[r2SCAN] TaMoSe3Te, sheet: a-axis length = 3.464 angstrom, lattice parameter b = 6.009 angstrom, ⟨dNN⟩ = 2.586 angstrom, thickness d from the bottommost to the topmost atom = 3.524 angstrom, d_min(Se–first shell) = 2.542 angstrom, maximum first-shell bond length around selenium = 2.595 angstrom
[HSE06@PBE] Ge2SbBiS5 (P3m1): theoretical energy gap = 0.9 eV
[r2SCAN+rVV10] Ga2NSb (P3m1): DOS near EF (about ±0.2 eV) = 0.315 states/eV per atom
[LAK] monoclinic Ge5Se4Te (C2/m, No. 12): hole effective mass mh* harmonically averaged over directions = 0.061 m_0